Computed values

We ran self-consistent phonons (a learned potential corrected by PBEsol, on DFT's structure as the potential relaxed it when warm) on LiMg4In (space group Amm2) (temperature: 300) and found that its minimum static SCPH frequency in the superlattice at 300 K with a PBEsol-corrected potential is 31 cm⁻¹, its static SCPH frequency of the lowest cell-doubling mode at 300 K with a PBEsol-corrected potential is 52 cm⁻¹, its static frequency of the lowest zone-center optical phonon at 300 K (SCPH, PBEsol-corrected potential) is 108 cm⁻¹, its 300 K anharmonicity metric σ computed by SCPH with a machine-learned force field corrected to PBEsol is 0.29, its volume per atom at 300 K (SCPH, PBEsol-corrected ML potential) is 22.03 Å3/atom and its phonon free energy Fph (300 K, SCPH, PBEsol-corrected machine-learning force field) is -20.3 meV atom⁻¹.